Computed values

HISS predicts that a regular Si-Si bond with added H and NH2 near the interface of nitrided SiO2 on Si(001) (1.2 Å into the Si from interface 1) (remark: one site in one model; a metastable level in HSE06; a lower structure may be missing; the same calculation in HSE06 missed its lab check) has a (+2/+1) charge transition level above the Si VBM of 0.36 eV.